First-principles data

Q: What does r²SCAN give for NbPd [P4/mmm]?
A: The enthalpy of formation is -0.32 eV per atom.

Task: estimate the MS0 result for tetragonal AgF₄Na [I4/mcm].
Answer: enthalpy of formation -1.78 eV per atom

Task: estimate the PET-MAD-S 1.6 (machine-learned potential) result for orthorhombic C₂HfSi [Pmn2₁].
Answer: enthalpy of formation -0.34 eV per atom

Q: What does HSE06 give for TiTa2Mo5 [I4/mmm] (remark: doubtful: it includes the strain energy of another functional's geometry)?
A: The enthalpy of formation is -0.12 eV per atom.

Task: estimate the r²SCAN-L result for hexagonal Hf₃N₄Nb [P6̄m2].
Answer: enthalpy of formation -1.68 eV per atom

Q: What does MACE-MPA-0 (machine-learned potential) give for SrHfCu4Al2 [P-6m2]?
A: The enthalpy of formation is -0.23 eV per atom.

Task: estimate the PET-MAD-S 1.6 (machine-learned potential) result for rhombohedral Hg₅S₄Te [R3m].
Answer: enthalpy of formation -0.20 eV per atom

Q: What does r²SCAN give for trigonal InN₆Sc₂Y₃ [P3̄m1]?
A: The enthalpy of formation is -1.71 eV per atom.

Task: estimate the HSE06 result for tetragonal Al₂GaZr [I4/mmm].
Answer: enthalpy of formation -0.56 eV per atom

Task: estimate the r²SCAN+rVV10 result for triclinic As₅Mn₂P₃ [P1].
Answer: enthalpy of formation -0.15 eV per atom

Q: What does HSE06 give for LuRhAu2 [P4/mmm]?
A: The enthalpy of formation is -0.80 eV per atom.

Task: estimate the OFR2 result for orthorhombic GeHf₂Si [Pmn2₁].
Answer: enthalpy of formation -0.73 eV per atom

Q: What does HSE06 give for orthorhombic CoGePtSi [Pmn2₁]?
A: The enthalpy of formation is -0.44 eV per atom.

Q: What does LDA give for orthorhombic AuCsMgS₂ [Cmme] (remark: doubtful: it includes the strain energy of another functional's geometry)?
A: The enthalpy of formation is -1.12 eV per atom.

Task: estimate the HSE06 result for tetragonal Ag₅CdSr [I4̄m2] (remark: doubtful: it includes the strain energy of another functional's geometry).
Answer: enthalpy of formation -0.17 eV per atom

Q: What does PBEsol give for orthorhombic Co₂FeMnNi₈ [Fmm2]?
A: The enthalpy of formation is -0.01 eV per atom.

Q: What does PBEsol give for rhombohedral CdMgS₂ [R3̄m]?
A: The enthalpy of formation is -0.78 eV per atom.

Task: estimate the r²SCAN result for orthorhombic Pt₃Rh [Pmmm].
Answer: enthalpy of formation -0.01 eV per atom

Q: What does WC give for tetragonal Ag₂CaGaS₄ [I4̄2m] (remark: doubtful: it includes the strain energy of another functional's geometry)?
A: The enthalpy of formation is -0.77 eV per atom.

Q: What does r²SCAN give for trigonal Mg₅S₂Te₄Zn [P3m1]?
A: The enthalpy of formation is -1.12 eV per atom.

Task: estimate the PET-MAD-S 1.6 (machine-learned potential) result for tetragonal AISe.
Answer: enthalpy of formation -0.53 eV per atom
Measurements on it find a formation enthalpy of -241.8 kJ/mol.

Q: What does r²SCAN give for hexagonal Lu₂Sn [P6₃/mmc]?
A: The enthalpy of formation is -0.53 eV per atom.

Task: estimate the PET-OMat-S (machine-learned potential) result for hexagonal SnSrZn [P6₃/mmc].
Answer: enthalpy of formation -0.52 eV per atom

Q: What does r²SCAN+rVV10+SOC give for Pb2P2Te5 [P-3m1]?
A: The enthalpy of formation is -0.01 eV per atom.